First-principles data

HfNbIn [I4mm], neutral vacant In site (Va_In), 27-atom cell, from the pure elements
functional: r²SCAN+D3(BJ)
defect formation enthalpy ΔH_f: 2.42 eV

Y3As2Bi [P-3m1], neutral Bi-on-As antisite, 24-atom cell, from the pure elements
functional: HSE06
remark: doubtful: it includes the strain energy of another functional's geometry
defect formation enthalpy ΔH_f: 1.60 eV

TiPt2Al [P4/mmm], neutral vacant Ti site (Va_Ti), 32-atom cell, from the pure elements
functional: MACE-MPA-0 (machine-learned potential)
defect formation enthalpy ΔH_f: 1.90 eV

ScRhPt2 [P4/mmm], neutral vacant Pt site (Va_Pt), 32-atom cell, from the pure elements
functional: vdW-DF-cx
remark: doubtful: it includes the strain energy of another functional's geometry
defect formation enthalpy ΔH_f: 2.80 eV

HfTiInAl [P4mm], neutral vacant Al site (Va_Al), 32-atom cell, from the pure elements
functional: PET-OMAD-S (machine-learned potential)
defect formation enthalpy ΔH_f: 2.79 eV

IrCo2Ni [I-4m2], neutral vacant Ni site (Va_Ni), 32-atom cell, from the pure elements
functional: PBEsol
defect formation enthalpy ΔH_f: 2.08 eV

GeSi5 [P63mc], neutral vacant Si site (Va_Si) (site 3 of 5), 48-atom cell, Ge-rich
functional: PBEsol
remark: doubtful: the cell, or its vacuum, may be too small for this result
defect formation enthalpy ΔH_f: 2.61 eV

K2PdF6 [P-3m1], neutral native Pd interstitial (Pd_i), 27-atom cell, from the pure elements
functional: LDA
remark: doubtful: it includes the strain energy of another functional's geometry
defect formation enthalpy ΔH_f: 1.67 eV

WMo2Te6 [P-6m2], neutral vacant Te site (Va_Te) (site 1 of 3), 36-atom cell, from the pure elements
functional: PET-OMat-S (machine-learned potential)
remark: doubtful: it includes the strain energy of another functional's geometry
defect formation enthalpy ΔH_f: 2.76 eV

Zr2BTe [P63/mmc], neutral Te vacancy, 32-atom cell, from the pure elements
functional: HSE06
remark: doubtful: it includes the strain energy of another functional's geometry
defect formation enthalpy ΔH_f: 3.59 eV

Cs2TeCl4Br2 [I4/mmm], neutral vacant Br site (Va_Br), 36-atom cell, from the pure elements
functional: MACE-MPA-0+D3(BJ) (machine-learned potential)
defect formation enthalpy ΔH_f: 1.83 eV

Ga2Al6N7P [P3m1], neutral Al-on-Ga antisite defect (Al_Ga) (next to 4 N), 48-atom cell, from the pure elements
functional: PET-OMAD-S (machine-learned potential)
defect formation enthalpy ΔH_f: -1.71 eV

Ta2RuSi2 [C2/m], neutral Si vacancy, 30-atom cell, from the pure elements
functional: r2SCAN
defect formation enthalpy ΔH_f: 3.24 eV

W2MoCo3 [Pmm2], neutral Mo-on-W antisite defect (Mo_W) (next to 9 Co, 1 Mo and 2 W), 36-atom cell, from the pure elements
functional: LAK
remark: doubtful: it includes the strain energy of another functional's geometry
defect formation enthalpy ΔH_f: 0.01 eV

Ac2PH2Br [P-3m1], neutral vacant P site (Va_P), 24-atom cell, from the pure elements
functional: MS1
remark: doubtful: it includes the strain energy of another functional's geometry
defect formation enthalpy ΔH_f: 4.30 eV

MnFe14Ga [Cmmm], neutral vacant Fe site (Va_Fe) (site 3 of 6), 32-atom cell, from the pure elements
functional: r2SCAN
defect formation enthalpy ΔH_f: 1.50 eV